Computed values

compound	symmetry	functional	average on-site IFC (Sr) [N/m]	average on-site IFC (Al) [N/m]	average on-site IFC (Si) [N/m]
Al2Sr3Si2	Immm	DFT (r2SCAN)	60	111	90